Calculations on an O atom (bonded to 2 In and 2 Zn; 3.55 Å from the defect) at interstitial H (charge -1; as a hydroxyl; nearest metals Ga at 2.2 Å, Ga at 2.5 Å, Ga at 2.7 Å, Zn at 2.8 Å and In at 3.0 Å) in amorphous-phase InGaZnO₄ with r2SCAN (remark: not checked against measurements; a learned potential made the glass; metals trap two of the electrons, and in HSE06 such forms are almost never as stable as charge +1; includes a lasting rearrangement of the glass; without the cell's charged background, about 0.2 eV higher per unit of positive charge; with the core hole its sign may differ) yield an initial-state O 1s binding-energy shift (relative to its element's mean in the defect-free film) of -0.79 eV and an initial-state O 1s binding-energy shift (relative to the same atom without the defect) of -0.27 eV.